When the V-Co compound V3Co (space group No. 223) is calculated with MACE-MPA-0 (machine-learned potential), the E_form is -0.2 eV atom⁻¹.

We ran PET-OMAD-S (machine-learned potential) on indium scandium nitride (InScN2) (space group No. 160) and found that its E_form is -0.9 eV atom⁻¹.

We ran r2SCAN on TiSiC2 (space group No. 160) and found that its E_form is 0.2 eV atom⁻¹.

When the Ti-Ru-Al compound TiRuAl (space group No. 107) is calculated with r2SCAN, the E_form is -0.7 eV atom⁻¹.